trigonal Ca$_3$Mg$_4$Y$_2$ [No. 164], (10$\bar{1}$1) facet, 12.9 Å thick by r²SCAN+SOC -> DOS near E$_F$ (about ±0.2 eV) 1.003 states/eV per atom